| Compound | Method | Remark | Refractive index at 633 nm |
|---|---|---|---|
| melt-quenched amorphous IGZO (In:Ga:Zn = 73:18:9) | r2SCAN with HSE06's shift | a learned potential made the glass | 2.105 |
| amorphous Si44H33N23 at 2.417 g/cm³ | r2SCAN with HSE06's shift | a learned potential made the glass; this method failed a lab check: refractive index | 2.767 |
| amorphous Sn44In39Ga17 oxide | r2SCAN with HSE06's shift | a learned potential made the glass | 2.051 |
| melt-quenched amorphous Si:H (7 at.% H, ρ = 2.188 g/cm³) | r2SCAN with HSE06's shift | a learned potential made the glass; this method failed a lab check: refractive index | 4.209 |